compound; space group; system; functional; remark; result
clean GaAs(110) surface; -; N atom (bonded to 3 H, and to Ga of the surface) of intact adsorbed NH3, at a coverage of 0.74/nm²; PBEsol ΔSCF on r²SCAN+rVV10 geometries; not checked against measurements; N 1s XPS peak shift in binding energy, referenced to N with 3 bonded H neighbours in NH3 vapour -0.26 eV
bare m-HfO2(001) surface; -; N atom (bonded to 2 C and Si, and to Hf of the surface) of intact adsorbed SiMe2(NMe2)2, at a coverage of 0.95/nm²; HSE06 ΔSCF on r²SCAN+rVV10 geometries; "not checked against measurements; the surface is metastable, as it has a lower form; a bond of the surface opens"; N 1s CLS (ref.: N bonded to 2 C and 1 Si in BDMADMS gas) 1.42 eV
α-cristobalite SiO2(101) slab with single (Q3) silanols at a coverage of 4.9 nm⁻²; -; "N atom (in C9H17N2O3Ti; bonded to 2 C and Ti; one of 2 alike) of the adsorbed product of the step O-Ti(C5H5)(NMe2)2* + O3 → O-Ti(NMe2)2(C5H5O3)* (earlier: TiCp(NMe2)3 binds at O-H and loses NMe2 as HNMe2), at a coverage of 0.61/nm²"; HSE06 ΔSCF on r²SCAN+rVV10 geometries; "not checked against measurements; the product may have lower forms"; core-level N 1s binding-energy shift (relative to N bonded to 2 C and Ti in gaseous TiCp(NMe2)3) 1.02 eV
bare Si0.5Ge0.5(100), with buckled dimers (p(2×2)); -; N atom (bonded to 2 C and Si, and to Si of the surface) of intact adsorbed SiMe3(NMe2), coverage 0.82 per nm²; r²SCAN ΔSCF on r²SCAN+rVV10 geometries; "not checked against measurements; one random arrangement of the alloy"; "N 1s core-level shift (CLS) from the N site with 2 C and one Si as nearest neighbors in an isolated DMATMS molecule 1.58 eV; N 1s core-level shift in the initial-state approximation, referenced to N bonded to 2 C and Si in gaseous Me3SiNMe2 3.79 eV; final-state component of the N 1s CLS vs N bonded to 2 C and Si in Me3SiNMe2(g) -2.21 eV"
B1 MgO; -; (N_O–Al_Mg) defect complex, charge 0, atom: N with 1 Al at 1.90 Å and 5 Mg at 2.07 to 2.14 Å, part of the defect; HSE06 ΔSCF on r²SCAN geometries; such values missed their lab check; N 1s core-level binding energy shift relative to substitutional N on the O site in charge state -1 1.01 eV
clean RuAl(110) surface; -; "N atom (bonded to 2 C and Hf, and to Ru of the surface; one of 2 alike) of intact adsorbed HfCp(NMe2)3, at a coverage of 1.00/nm²"; PBEsol ΔSCF on r²SCAN+rVV10 geometries; "not checked against measurements; partly dissociated, with a bond stretched by over 18%; at best metastable, as a reacted form is lower"; core-level N 1s binding-energy shift (relative to N bonded to 2 C and Hf in gaseous HfCp(NMe2)3, a mean over 3 such atoms, after adding the adsorbate-free surface's work function) 0.46 eV
c-BN; -; (Si_B–Mg_B) defect complex, charge 0, atom: N with 2 B at 1.51 Å, 1 Si at 1.64 Å and 1 Mg at 1.85 Å, 1.6 Å from the defect; HSE06 ΔSCF on r²SCAN geometries; such values missed their lab check; ΔEB(N 1s) relative to the perfect crystal -0.87 eV
bare Al(111); -; "N atom (bonded to 2 C and Ti, and to Al of the surface; one of 2 alike) of intact adsorbed Ti(NMe2)4, coverage 0.91 per nm²"; RPBE ΔSCF on r²SCAN+rVV10 geometries; "not checked against measurements; partly dissociated, with a bond stretched by over 18%"; N 1s BE shift vs. N bonded to 2 C and Ti in Ti(NMe2)4(g) (adsorbate-free surface WF added) -0.22 eV
pristine C54 TiSi2(001); -; "N atom (bonded to 2 C and Zr, and to Ti of the surface; one of 3 alike) of intact adsorbed Zr(NMe2)4, at a coverage of 0.64/nm²"; RPBE ΔSCF on r²SCAN+rVV10 geometries; "not checked against measurements; the thin slab distorts; the surface is metastable, as it has a lower form; a bond of the surface opens"; N 1s XPS chemical shift vs. N bonded to 2 C and Zr in gas-phase Zr[N(CH3)2]4 (adsorbate-free surface work function added) -0.41 eV
pristine Mo(110); -; N atom (bonded to 2 C and Si, and to Mo of the surface) of intact adsorbed SiH3(NEt2), at a coverage of 0.89/nm²; PBEsol ΔSCF on r²SCAN+rVV10 geometries; "not checked against measurements; at best metastable, as a reacted form is lower"; core-level N 1s binding-energy shift (relative to N bonded to 2 C and Si in gaseous SiH3(NEt2), after adding the adsorbate-free surface's work function) -0.56 eV
pristine Pt(111); -; "N atom (in C6H18N3Si; bonded to 2 C and Si, and to Pt of the surface; one of 2 alike) of reacted SiH(NMe2)3 (split into C6H18N3Si (on Pt) and H (on Pt)), at a coverage of 0.94/nm²"; PBEsol ΔSCF on r²SCAN+rVV10 geometries; "not checked against measurements; other products may be lower"; ΔBE(N 1s) vs. N bonded to 2 C and Si in SiH(NMe2)3(g) (adsorbate-free surface work function added) 1.05 eV
unpassivated silicon (100) in the p(2×2) tilted-dimer structure; -; "N atom (bonded to 2 C and Si, and to Si of the surface; one of 2 alike) of intact adsorbed SiH2(NEt2)2, at a coverage of 0.42/nm²"; r²SCAN ΔSCF on r²SCAN+rVV10 geometries; "not checked against measurements; partly dissociated, with a bond stretched by over 18%; at best metastable, as a reacted form is lower"; "ΔBE(N 1s) relative to N bonded to 2 C and Si in vapor-phase SiH2(NEt2)2 0.44 eV; initial-state part of the N 1s shift (relative to N bonded to 2 C and Si in gaseous SiH2(NEt2)2) 2.66 eV; final-state (screening) part of the N 1s shift (relative to N bonded to 2 C and Si in gaseous SiH2(NEt2)2) -2.22 eV"
wurtzite AlN; No. 186; (Vac_N–Sc_Al) defect complex, charge +1, atom: N with 3 Al at 1.87 to 1.88 Å and 1 Sc at 2.02 Å, 2.0 Å from the defect; HSE06 ΔSCF on r²SCAN geometries; such values missed their lab check; ΔEB(N 1s) relative to the perfect crystal 0.14 eV
Al2O3 on GaN(0001); -; "N atom (bonded to 1 H at 1.01 Å and 3 Ga at 1.94 to 2.02 Å; bonded to the added H; 1.5 Å into the GaN from the interface at the Ga face (0001) of GaN) at interstitial H (charge +1; 1.3 Å into the GaN from the interface at the Ga face (0001) of GaN) in a stack"; r²SCAN ΔSCF on HSE06 geometries; "atoms' shifts narrowly missed their lab check; one small model of the interface; the glass has partly ordered"; N 1s binding energy shift referenced to the average in the interior of defect-free GaN 1.35 eV
monoclinic HfO2(010) between TiN(001) electrodes; -; "N atom (bonded to 5 Ti at 2.10 to 2.18 Å and 1 Hf at 2.17 Å; 3.0 Å from the defect's centre; in the electrode's outer plane) at an N vacancy (in the electrode's outer plane) in a stack"; LAK ΔSCF on r²SCAN geometries; "atoms' shifts narrowly missed their lab check; one small model of the interface; the stack has a lower, rebuilt form"; N 1s chemical shift relative to the same atom in the absence of the defect 0.19 eV
fully strained Al0.25Ga0.75N on (0001) GaN; -; "N atom (bonded to 1 Al at 1.91 Å and 3 Ga at 1.94 to 1.96 Å; 3.2 Å from the defect's centre; 4.1 Å into the Al0.25Ga0.75N from the interface at the N face (000-1) of GaN) at an N vacancy (charge +1; 4.1 Å into the Al0.25Ga0.75N from the interface at the N face (000-1) of GaN) in a stack"; r²SCAN ΔSCF on HSE06 geometries; "atoms' shifts narrowly missed their lab check; one small model of the interface; the alloy is an ordered stand-in"; N 1s chemical shift relative to the same atom in the absence of the defect 0.37 eV